Crystal	Symmetry	Case	Functional	Remark	Vacuum work function [eV]
Mn$_2$FeGe	-	(110)-oriented slab, about 8 Å thick	r2SCAN	doubtful	4.53
orthorhombic La$_2$Al$_2$Ge(100) surface	Cmcm, no. 63	6.1 Å film	HSE06	doubtful: the cells may differ in a second way, such as a distortion that only some of them made, so their differences needn't come from the stated change	3.19
Nb5Cu	P4/mmm	(110) surface, 7.0 Å film	r2SCAN	-	4.55
hexagonal Hf$_4$GaGeC$_2$(11$\bar{2}$0) surface	P$\bar{6}$m2, no. 187	8.2 Å film	HISS	-	3.38
hexagonal PrCd$_2$(10$\bar{1}$0) surface	P6/mmm, no. 191	8.8 Å film	PBEsol+U+SOC	-	4.25
Ag2In3Bi	Fmm2	(110) surface, 9.9 Å film	r²SCAN+SOC	-	4.02
tetragonal NbPd$_2$(110) surface	I4/mmm, no. 139	11.8 Å film	PBEsol	-	4.81
hexagonal ScTi$_3$In$_3$(0001) surface	P6$_3$/m, no. 176	7.0 Å film	r²SCAN+SOC	-	4.26